Al2SnI6 [R3]; r2SCAN+D3(BJ); harmonic mean of the directional hole effective masses: 1.014 m_0
rhombohedral ZnSiO3 [R32]; LDA (VWN) (remark: doubtful); harmonic mean of the directional hole effective masses: 1.275 m_0
monoclinic C8H6S2 [P21/c], +0.75% uniaxial strain along [001]; r2SCAN+D3(BJ) (remark: doubtful); harmonic mean of the directional hole effective masses: 3.969 m_0
ScSbTe3 [Cmc21]; TASK (remark: doubtful); harmonic mean of the directional hole effective masses: 0.659 m_0
beta-AgGaO2, +1% biaxial strain in the (100) plane; GGA-PBEsol (remark: doubtful: the gap is so narrow that the bands may be inverted); harmonic mean of the directional hole effective masses: 3.258 m_0
NaMnO2 [P2/c]; GGA-PBEsol (remark: doubtful); harmonic mean of the directional hole effective masses: 0.836 m_0
PbFCl-type BiOBr; LAK; harmonic mean of the directional hole effective masses: 1.062 m_0; median of the optical transition energies: 6.352 eV
trigonal In4Ga2Se5S [P3m1], at 6 GPa; r2SCAN+D3(BJ); harmonic mean of the directional hole effective masses: 0.252 m_0
rhombohedral SrB2S4 [R-3], +3% biaxial strain in the (0001) plane; r²SCAN; harmonic mean of the directional hole effective masses: 1.745 m_0; strain energy: 11.82 meV atom⁻¹; average in-plane stress (σxx + σyy)/2 (tensile > 0): 2.653 GPa
monoclinic La4SiGeBr4 [P2/m], +1.2% shear strain between [100] and [010]; rev-vdW-DF2 (remark: doubtful); harmonic mean of the directional hole effective masses: 0.865 m_0
rhombohedral Sc2InGaO6 [R3], +1.5% uniaxial strain along [11-20], other dimensions held; mBJ (remark: doubtful); harmonic mean of the directional hole effective masses: 2.534 m_0
triclinic ScGaNb2O8 [P-1], +3% biaxial strain in the (010) plane; GGA-PBEsol; harmonic mean of the directional hole effective masses: 1.969 m_0; strain energy: 19.25 meV atom⁻¹; average in-plane stress (σxx + σyy)/2 (tensile > 0): 9.443 GPa